Calculated properties

| Formula | System | Method | Mg–P distance to the 4 nearest P neighbors [Å] | Force constant k of the Mg–P stretch (4 nearest P atoms) [eV/Å²] | Mg–In distance to the 6 nearest In neighbors [Å] | Force constant k of the Mg–In stretch (6 nearest In atoms) [eV/Å²] |
|---|---|---|---|---|---|---|
| ZB indium monophosphide | Mg_i, in the q = +2 charge state | PBEsol | 2.55 | 3.0 | 3.11 | 1.7 |